| Formula | Space group | System | Functional | Remark | Result |
|---|---|---|---|---|---|
| ZnInGaO$_{4}$ | R3m | Zr$_{Zn}$ center, ordered structure, +2 charge state, defect concentration 1×10²⁰ cm⁻³, electron-phonon scattering neglected | r²SCAN + T-matrix and Boltzmann transport | this method missed its lab check on dopants that give free carriers; the defect's scattering is probably a little low; the real, disordered material conducts heat much less well | in-plane (⊥ c) lattice thermal conductivity at 300 K 23.8 W m-1 K-1; lattice contribution to the thermal conductivity in the c direction at 300 K 18.0 W m-1 K-1 |
| 3C-SiC | F-43m | Cl$_{C}$ center, charge +1, defect conc. 1E20 cm-3, w/o free-carrier scattering | r²SCAN + T-matrix and Boltzmann transport | this method missed its lab check on dopants that give free carriers; the defect's scattering is probably a little low; may not be converged in the phonon mesh | LTC at 300 K with the defect modelled solely by changes in interatomic force constants 256 W m-1 K-1 |
| wurtzite AlN | P63mc | Ge on Al's site, charge -1, no free-carrier scattering, 1e20 defects/cm³, averaged over directions | PBEsol (partly with r²SCAN force constants) + T-matrix and Boltzmann transport | the same calculation in r2SCAN missed its lab check on dopants that give free carriers; the defect's scattering is probably a little low | κ$_{L}$ (300 K, boundary MFP 20 nm) 25.7 W m-1 K-1; κ$_{L}$ (300 K, boundary MFP 100 nm) 48.3 W m-1 K-1; κ$_{L}$ (300 K, boundary MFP 1000 nm) 67.9 W m-1 K-1 |
| wurtzite ZnO | P63mc | Bi on Zn's site, charge +1, no free-carrier scattering, 1e20 defects/cm³ | r²SCAN + T-matrix and Boltzmann transport | this method missed its lab check on dopants that give free carriers; the defect's scattering is probably a little low | in-plane (⊥ c) lattice thermal conductivity at 300 K 22.4 W m-1 K-1; lattice contribution to the thermal conductivity in the c direction at 300 K 25.9 W m-1 K-1 |
| zinc-blende GaAs | F-43m | Bi$_{Ga}$ center, neutral charge state | PBEsol (partly with r²SCAN force constants) + T-matrix and Boltzmann transport | the same calculation in r2SCAN missed its lab check; from a small supercell, whose images affect the defect strongly | lattice thermal conductivity at 300 K for a defect concentration of 1 × 10¹⁷ cm⁻³ 35.8 W m-1 K-1; lattice thermal conductivity (LTC) with 1 × 10^18 defects/cm^3 at T = 300 K 34.4 W m-1 K-1; lattice thermal conductivity (LTC) with 1 × 10^19 defects/cm^3 at T = 300 K 28.4 W m-1 K-1; lattice thermal conductivity (LTC) with 1 × 10^20 defects/cm^3 at T = 300 K 16.5 W m-1 K-1; phonon thermal conductivity at 300 K and a defect density of 1 × 10²¹ cm⁻³ 6.34 W m-1 K-1 |
| diamond (C) | - | Ag$_{C}$ center, neutral charge state, spin magnetic moment 3 μ$_{B}$ | PBEsol (partly with r²SCAN force constants) + T-matrix and Boltzmann transport | the same calculation in r2SCAN missed its lab check; leaves out scattering by the defect's spin or reorientation; from a small supercell, whose images affect the defect strongly | lattice thermal conductivity at 300 K for a defect concentration of 1 × 10¹⁷ cm⁻³ 2280 W m-1 K-1; lattice thermal conductivity (LTC) with 1 × 10^18 defects/cm^3 at T = 300 K 2140 W m-1 K-1; lattice thermal conductivity (LTC) with 1 × 10^19 defects/cm^3 at T = 300 K 1510 W m-1 K-1; lattice thermal conductivity (LTC) with 1 × 10^20 defects/cm^3 at T = 300 K 513 W m-1 K-1 |
| MgO | Fm-3m | Rh on Mg's site, charge +1, no free-carrier scattering | HSE06 (partly with r²SCAN force constants) + T-matrix and Boltzmann transport | the same calculation in r2SCAN missed its lab check on dopants that give free carriers; the defect's scattering is probably a little low | lattice thermal conductivity at 300 K for a defect concentration of 1 × 10¹⁷ cm⁻³ 54.8 W m-1 K-1; lattice thermal conductivity (LTC) with 1 × 10^18 defects/cm^3 at T = 300 K 54.7 W m-1 K-1; lattice thermal conductivity (LTC) with 1 × 10^19 defects/cm^3 at T = 300 K 53.0 W m-1 K-1; lattice thermal conductivity (LTC) with 1 × 10^20 defects/cm^3 at T = 300 K 43.1 W m-1 K-1; phonon thermal conductivity at 300 K and a defect density of 1 × 10²¹ cm⁻³ 21.4 W m-1 K-1 |
| monoclinic HfO$_{2}$ | - | Ti$_{Hf}$ center, neutral, 1e20 defects/cm³, axes a < b < c | r²SCAN + T-matrix and Boltzmann transport | this method missed its lab check; the host's anharmonic force constants fit less well than usual | lattice thermal conductivity along the a axis at 300 K 12.3 W m-1 K-1; phonon thermal conductivity in the b direction at 300 K 13.6 W m-1 K-1; κ$_{lat}$ normal to the ab plane at 300 K 10.5 W m-1 K-1 |
| α-Al$_{2}$O$_{3}$ | - | W$_{Al}$ center, charge state 0, 3 unpaired spins, isotropic average | r²SCAN + T-matrix and Boltzmann transport | this method missed its lab check; leaves out scattering by the defect's spin or reorientation; may not be converged in the phonon mesh | lattice thermal conductivity at 300 K for a defect concentration of 1 × 10¹⁷ cm⁻³ 39.5 W m-1 K-1; lattice thermal conductivity (LTC) with 1 × 10^18 defects/cm^3 at T = 300 K 39.1 W m-1 K-1; lattice thermal conductivity (LTC) with 1 × 10^19 defects/cm^3 at T = 300 K 36.2 W m-1 K-1; lattice thermal conductivity (LTC) with 1 × 10^20 defects/cm^3 at T = 300 K 25.7 W m-1 K-1; phonon thermal conductivity at 300 K and a defect density of 1 × 10²¹ cm⁻³ 10.9 W m-1 K-1 |
| c-BN | - | F$_{i}$ center, charge +1, defect conc. 1E20 cm-3, w/o free-carrier scattering | PBEsol (partly with r²SCAN force constants) + T-matrix and Boltzmann transport | the same calculation in r2SCAN missed its lab check on dopants that give free carriers; the defect's scattering is probably a little low; from a small supercell, whose images affect the defect strongly | κ$_{L}$ (300 K, boundary MFP 20 nm) 59.5 W m-1 K-1; κ$_{L}$ (300 K, boundary MFP 100 nm) 154 W m-1 K-1; κ$_{L}$ (300 K, boundary MFP 1000 nm) 300 W m-1 K-1 |
| beta-Ga2O3 | C2/m | Zr on Ga's site, octahedral Ga site, charge +1, no free-carrier scattering, 1e20 defects/cm³, averaged over directions | PBEsol (partly with r²SCAN force constants) + T-matrix and Boltzmann transport | the same calculation in r2SCAN missed its lab check on dopants that give free carriers; the defect's scattering is probably a little low | κ$_{L}$ (300 K, boundary MFP 20 nm) 5.25 W m-1 K-1; κ$_{L}$ (300 K, boundary MFP 100 nm) 8.16 W m-1 K-1; κ$_{L}$ (300 K, boundary MFP 1000 nm) 12.0 W m-1 K-1 |
| cubic BAs | F-43m | interstitial N, charge +1, no free-carrier scattering, 1e20 defects/cm³ | HSE06 (partly with r²SCAN force constants) + T-matrix and Boltzmann transport | the same calculation in r2SCAN missed its lab check on dopants that give free carriers; from a small supercell, whose images affect the defect strongly; rough, as an atom is too loosely held to be harmonic | phonon thermal conductivity at 300 K including only the defect's force-constant perturbation and not its mass 158 W m-1 K-1 |
| cubic In$_{2}$O$_{3}$ | - | Sr$_{In}$ center, In(S$_{6}$) site, q = -1, without phonon-carrier scattering, n$_{def}$ = 1e20 cm⁻³ | HSE06 (partly with r²SCAN force constants) + T-matrix and Boltzmann transport | the same calculation in r2SCAN missed its lab check on dopants that give free carriers; the defect's scattering is probably a little low | LTC at 300 K with the defect modelled solely by changes in interatomic force constants 11.4 W m-1 K-1 |
| zinc-blende GaP | F-43m | Mg on Ga's site, charge -1, no free-carrier scattering, 1e20 defects/cm³ | HSE06 (partly with r²SCAN force constants) + T-matrix and Boltzmann transport | the same calculation in r2SCAN missed its lab check on dopants that give free carriers; the defect's scattering is probably a little low | κ$_{L}$ (300 K, boundary MFP 20 nm) 7.32 W m-1 K-1; κ$_{L}$ (300 K, boundary MFP 100 nm) 17.3 W m-1 K-1; κ$_{L}$ (300 K, boundary MFP 1000 nm) 37.1 W m-1 K-1 |
| cubic GaSb | - | Si$_{Ga}$ center, charge +1, defect conc. 1E20 cm-3, w/o free-carrier scattering | r²SCAN + T-matrix and Boltzmann transport | this method missed its lab check on dopants that give free carriers | LTC at 300 K with the defect modelled solely by its mass difference ΔM 33.2 W m-1 K-1 |
| cassiterite (SnO$_{2}$) | - | Zn$_{Sn}$ center, charge state -2, free-carrier scattering neglected, defect concentration 1 × 10²⁰ cm⁻³, directionally averaged | r²SCAN + T-matrix and Boltzmann transport | this method missed its lab check on dopants that give free carriers; the defect's scattering is probably a little low; the change in the bonds probably reaches beyond the atoms calculated | κ$_{L}$ (300 K, boundary MFP 20 nm) 10.7 W m-1 K-1; κ$_{L}$ (300 K, boundary MFP 100 nm) 19.8 W m-1 K-1; κ$_{L}$ (300 K, boundary MFP 1000 nm) 30.9 W m-1 K-1 |
| β-Si3N4 | P63/m | interstitial Zn, charge +2, no free-carrier scattering, 1e20 defects/cm³ | r²SCAN + T-matrix and Boltzmann transport | this method missed its lab check on dopants that give free carriers; the defect's scattering is probably a little low; this method makes the pure crystal's conductivity far too high; rough, as an atom is too loosely held to be harmonic | in-plane (⊥ c) lattice thermal conductivity at 300 K 92.2 W m-1 K-1; lattice contribution to the thermal conductivity in the c direction at 300 K 207 W m-1 K-1 |
| alpha-Ge | - | vanadium substitutional, defect density 1e20 cm-3, -1 charge state, 2 unpaired spins, electron-phonon scattering not included | r²SCAN + T-matrix and Boltzmann transport | this method missed its lab check on dopants that give free carriers; leaves out scattering by the defect's spin or reorientation | LTC at 300 K with the defect modelled solely by its mass difference ΔM 58.6 W m-1 K-1; LTC at 300 K with the defect modelled solely by changes in interatomic force constants 38.9 W m-1 K-1 |
| B3 AlP | - | O$_{i}$ center, 1 × 10²⁰ neutral defects per cubic centimeter | r²SCAN + T-matrix and Boltzmann transport | this method missed its lab check; may not be converged in the phonon mesh; rough, as an atom is too loosely held to be harmonic; its structure depends on the supercell's size | κ$_{L}$ (300 K, boundary MFP 20 nm) 12.1 W m-1 K-1; κ$_{L}$ (300 K, boundary MFP 100 nm) 26.0 W m-1 K-1; κ$_{L}$ (300 K, boundary MFP 1000 nm) 44.8 W m-1 K-1 |
| zinc-blende AlAs | F-43m | Fe on Al's site, charge -1, 4 unpaired electrons, no free-carrier scattering, 1e20 defects/cm³ | HSE06 (partly with r²SCAN force constants) + T-matrix and Boltzmann transport | the same calculation in r2SCAN missed its lab check on dopants that give free carriers; leaves out scattering by the defect's spin or reorientation | LTC at 300 K with the defect modelled solely by its mass difference ΔM 76.0 W m-1 K-1 |
| ZB InP | - | V_P, q = +3, without phonon-carrier scattering | PBEsol (partly with r²SCAN force constants) + T-matrix and Boltzmann transport | the same calculation in r2SCAN missed its lab check on dopants that give free carriers; the defect's scattering is probably a little low; a lower structure may have been missed; this charge state may not be the stable one | lattice thermal conductivity at 300 K for a defect concentration of 1 × 10¹⁷ cm⁻³ 50.0 W m-1 K-1; lattice thermal conductivity (LTC) with 1 × 10^18 defects/cm^3 at T = 300 K 43.6 W m-1 K-1; lattice thermal conductivity (LTC) with 1 × 10^19 defects/cm^3 at T = 300 K 28.0 W m-1 K-1; lattice thermal conductivity (LTC) with 1 × 10^20 defects/cm^3 at T = 300 K 13.2 W m-1 K-1; phonon thermal conductivity at 300 K and a defect density of 1 × 10²¹ cm⁻³ 4.86 W m-1 K-1 |
| hexagonal GaN | - | averaged over crystallographic directions | r²SCAN + Boltzmann transport (3- and 4-phonon and isotope scattering) | only informally compared with measurements | κ$_{L}$ (300 K, boundary MFP 20 nm) 21.3 W m-1 K-1; κ$_{L}$ (300 K, boundary MFP 100 nm) 61.5 W m-1 K-1; κ$_{L}$ (300 K, boundary MFP 1000 nm) 148 W m-1 K-1 |
| diamond cubic Si | Fd-3m | F$_{Si}$ center, q = 0, S = 1/2, F displaced from the lattice site, akin to an interstitial–vacancy complex, defect density 1e20 cm⁻³ | PBEsol (partly with r²SCAN force constants) + T-matrix and Boltzmann transport | the same calculation in r2SCAN missed its lab check; leaves out scattering by the defect's spin or reorientation; rough, as its spin state depends on the k-points; rough, as an atom is too loosely held to be harmonic | LTC at 300 K with the defect modelled solely by its mass difference ΔM 127 W m-1 K-1; LTC at 300 K with the defect modelled solely by changes in interatomic force constants 36.5 W m-1 K-1 |
| wurtzite BeO | P6$_{3}$mc | In$_{Be}$ center, charge state +1, free-carrier scattering neglected, defect concentration 1 × 10²⁰ cm⁻³, directionally averaged | PBEsol (partly with r²SCAN force constants) + T-matrix and Boltzmann transport | the same calculation in r2SCAN missed its lab check on dopants that give free carriers; the defect's scattering is probably a little low; from a small supercell, whose images affect the defect strongly | κ$_{L}$ (300 K, boundary MFP 20 nm) 44.1 W m-1 K-1; κ$_{L}$ (300 K, boundary MFP 100 nm) 92.3 W m-1 K-1; κ$_{L}$ (300 K, boundary MFP 1000 nm) 132 W m-1 K-1 |